In5Ir (Pmma, no. 51), neutral In vacancy (V_{In}) (site 3 of 4), 24-atom supercell, In-rich conditions
functional: PBEsol
formation energy: 0.84 eV

GaNaSi (P-3m1, no. 164), Mg-for-Na substitution (Mg_{Na}), 1 of 18 replaced
functional: HSE06
remark: doubtful: it includes the strain energy of another functional's geometry
substitution energy E_sub: 0.83 eV